DFT results

At the r2SCAN level, Ba2La3Sn4 [P2_1/c] shows a states at the Fermi level of 0.25 per eV per atom.
At the r2SCAN level, La5Zn4Ga [P4/mmm] shows a states at the Fermi level of 0.94 per eV per atom.
According to r2SCAN, Zr4SnS8 [R-3m] has a states at the Fermi level of 0.40 per eV per atom.
At the r2SCAN level, Sr5InAl8 [R-3m] shows a states at the Fermi level of 0.49 per eV per atom.
According to r2SCAN, Sr2NiPd4Ga3 [P-4m2] has a states at the Fermi level of 0.59 per eV per atom.
At the r2SCAN level, Ba2Ga3Si2 [C2/m] shows a states at the Fermi level of 0.42 per eV per atom.
At the r2SCAN level, LaRhPt [P-6m2] shows a states at the Fermi level of 0.16 per eV per atom.
According to r2SCAN, MgIr8 [I4/mmm] has a states at the Fermi level of 0.81 per eV per atom.
According to r2SCAN, La3Ni3Ge2 [Cmcm] has a states at the Fermi level of 0.63 per eV per atom.
According to r2SCAN, Sr3In8Ga3 [Immm] has a states at the Fermi level of 0.38 per eV per atom.
At the r2SCAN level, KRh2In9 [P6/mmm] shows a states at the Fermi level of 0.17 per eV per atom.
According to r2SCAN, Sc3ZrSn2N2 [P3m1] has a states at the Fermi level of 0.37 per eV per atom.
At the r²SCAN+rVV10 level, WMo3Te2S6 [P-6m2] shows a states at the Fermi level of 0.064 per eV per atom.
According to r2SCAN, Ta2CAs [P63/mmc] has a states at the Fermi level of 0.28 per eV per atom.
According to r2SCAN, CaLaSn [I4/mmm] has a states at the Fermi level of 0.29 per eV per atom.
At the r2SCAN level, YZrMo4 [F-43m] shows a states at the Fermi level of 0.73 per eV per atom.
At the r²SCAN+U level, lanthanum manganite [P6_3/mmc] shows a states at the Fermi level of 0.017 per eV per atom.
At the r2SCAN level, Nd6Mg23C [Fm-3m] shows a states at the Fermi level of 0.63 per eV per atom.
At the r2SCAN level, Y3Co2Si3 [Cmcm] shows a states at the Fermi level of 0.32 per eV per atom.
According to r2SCAN, Tl3MnCr3Se8 [R-3m] has a states at the Fermi level of 0.14 per eV per atom.
According to r2SCAN, Ti6Co7Ga16 [I4/mmm] has a states at the Fermi level of 0.50 per eV per atom.
According to r2SCAN, Sc8Ni2Ru [C2/m] has a states at the Fermi level of 1.10 per eV per atom.
At the r2SCAN level, La3MgAl2 [P-3m1] shows a states at the Fermi level of 0.59 per eV per atom.
According to r2SCAN, Co3Ni2Rh2 [C2/m] has a states at the Fermi level of 0.98 per eV per atom.